When tetragonal Fe2RhPd in P4/mmm, no. 123 is calculated with PBEsol (remark: not the ground state), the DOS near E_F (about ±0.2 eV) is 1.101 states/eV per atom, the average v_F is 3.077 10⁵ m/s, the spin polarization P close to the Fermi level is -22.38 % and the highest spin moment of any atom is 2.866 Bohr magnetons.